Compound & Space group & Method & Remark & Result \\
\hline
VMnAs2Br2 & Pm & SevenNet-0 (machine-learned potential) & doubtful: it relaxed to a cell whose proportions differ from the given one's by over 8% & cell volume per atom 20.5 Å³/atom \\
cubic PbHfO3 & Pm-3m & PBE & - & G_VRH 91.69 GPa; Young's modulus (Voigt–Reuss–Hill average) 233.0 GPa; elastic stiffness coefficient c11 319.2 GPa; elastic stiffness coefficient c12 94.13 GPa; elastic stiffness coefficient c44 79.94 GPa \\
lanthanum iridium germanide (LaIrGe3) & I4mm & PET-OMat-S (machine-learned potential) & - & cell volume per atom 20.4 Å³/atom \\
Al2GaPAs2 & P3m1 & PBE & - & cell volume per atom 22.6 Å³/atom \\